Computed values

Crystal & Symmetry & Case & Functional & Remark & Surface formation energy [J/m2] \\
\hline
(11-20) BaLaZn$_{2}$Si$_{2}$ surface & P-3m1 & d$_{slab}$ = 4.2 Å & GGA-PBEsol & - & 1.1 \\
(11-20) Ir$_{2}$Rh$_{7}$ surface & P-31m & d$_{slab}$ = 9.3 Å & r²SCAN & - & 2.6 \\
(010) Ru$_{2}$AgCu$_{3}$ surface & Amm2 & d$_{slab}$ = 3.8 Å & r²SCAN & - & 1.8 \\
(001) titanium arsenide surface & P2$_{1}$3 & d$_{slab}$ = 12.5 Å & LDA & doubtful: it includes the strain energy of another functional's geometry & 1.5 \\